DFT results

(001)-oriented Ba2CuO3 surface (space group Immm), t_film = 6.5 Å by PBEsol → vacuum work function 1.69 eV
(110)-oriented NiCu surface (space group Pm-3m), t_film = 9.8 Å by PBEsol → vacuum work function 5.07 eV
(110)-oriented Mo3MnAl2 surface (space group P4mm), t_film = 8.7 Å by PBE (remark: doubtful) → vacuum work function 4.49 eV
(110)-oriented BaFe2S3 surface (space group Cmcm), t_film = 13.2 Å by PBEsol (remark: doubtful) → vacuum work function 3.38 eV
FeCo, (110) slab, thickness: approx. 10 Å by WC → vacuum work function 4.95 eV
(100)-oriented ordered W0.5Mo0.5N surface (space group Pnnm), t_film = 4.9 Å by PBE → vacuum work function 4.60 eV
(010)-oriented HfNbC2 surface (space group Pmmn), t_film = 6.9 Å by PBE → vacuum work function 3.49 eV
(11-20)-oriented NiTeSe surface (space group P3m1), t_film = 5.6 Å by WC (remark: doubtful: the result may owe much to the strain of another method's geometry) → vacuum work function 4.78 eV